Computed values

amorphous Si3N4, surface groups: 4.3 NH2/nm² + 4.3 NH/nm², tetrakis(dimethylamido)titanium adsorbed, 1.16 nm² cell, gas at 10 Pa / transition-state theory on HSE06-D3(BJ)//r2SCAN+rVV10 (remark: not checked against measurements; one patch of a glass that a learned potential made; the slab has a lower form) / lg θeq for molecular adsorption at 250 °C, with no reactions considered: -5.1
amorphous SiO2 with 4.1×10¹⁴ OH/cm², MoO2Cl2 adsorbed on a full inhibitor layer of ethanol (bound by EtOH + OH* → C2H5O* + H2O; 3.4 per nm²), 1.45 nm² cell, gas at 10 Pa / transition-state theory on HSE06-D3(BJ)//r2SCAN+rVV10 (remark: not checked against measurements; one patch of a glass that a learned potential made; the slab has a lower form; with estimated vibrations) / lg θeq for molecular adsorption at 400 °C, with no reactions considered: -8.1
bare W(110) slab, HfI4 adsorbed on a full inhibitor layer of 3-hexyne (bound by hexyne → C6H9* + ½ H2; 3.4 per nm²), less one molecule per cell,, 1.48 nm² cell, gas at 10 Pa / transition-state theory on rev-vdW-DF2//r2SCAN+rVV10 (remark: not checked against measurements; with estimated vibrations) / lg θeq for molecular adsorption at 250 °C, with no reactions considered: -8.4
bare C54-TiSi2(001), MoO2Cl2 adsorbed on a full inhibitor layer of butanal (bound by butanal → C4H7O* + H*; 3.8 per nm²), less one molecule per cell,, 1.57 nm² cell, gas at 10 Pa / transition-state theory on r2SCAN+rVV10 (remark: not checked against measurements; the slab has a lower form; with estimated vibrations) / lg θeq for molecular adsorption at 400 °C, with no reactions considered: 0.0
amorphous Al2O3 with 7.2 OH per nm², tetrakis(dimethylamido)molybdenum adsorbed on a full inhibitor layer of (dimethylamino)trimethylsilane (bound by SiMe3(NMe2) + H* → SiC3H9* + C2H7N; 2.7 per nm²), 1.11 nm² cell, gas at 10 Pa / transition-state theory on rev-vdW-DF2//r2SCAN+rVV10 (remark: not checked against measurements; one patch of a glass that a learned potential made; the slab has a lower form; with estimated vibrations) / lg θeq for molecular adsorption at 250 °C, with no reactions considered: -9.8
bare Mo(110) slab, benzenethiol adsorbed, 1.12 nm² cell, gas at 10 Pa / transition-state theory on optB88-vdW//r2SCAN+rVV10 (remark: not checked against measurements) / lg θeq for molecular adsorption at 250 °C, with no reactions considered: 0.0
bare Ru(0001) slab, (1-ethyl-1,4-cyclohexadiene)(ethylbenzene)ruthenium adsorbed on a full inhibitor layer of acetic acid (bound by AcOH → C2H3O2* + ½ H2; 7.6 per nm²), less one molecule per cell,, 1.57 nm² cell, gas at 10 Pa / transition-state theory on optB88-vdW//r2SCAN+rVV10 (remark: not checked against measurements; with estimated vibrations) / lg θeq for molecular adsorption at 250 °C, with no reactions considered: -8.4
bare Cu(111), AlCl3 adsorbed on a full inhibitor layer of butanethiol (bound by BuSH → C4H9S* + ½ H2; 6.1 per nm²), 1.48 nm² cell, gas at 10 Pa / transition-state theory on optB88-vdW//r2SCAN+rVV10 (remark: not checked against measurements; with estimated vibrations) / lg θeq for molecular adsorption at 250 °C, with no reactions considered: -7.8